CH4 adsorbed on the α-quartz SiO2 (0001) surface (9.7 geminal silanols nm⁻²), 0.70 intact molecules per nm² by r²SCAN+rVV10 → minimum non-bonding separation of adsorbate H from surface Si 3.06 Å, largest C-H bond length change upon adsorption 0.001 Å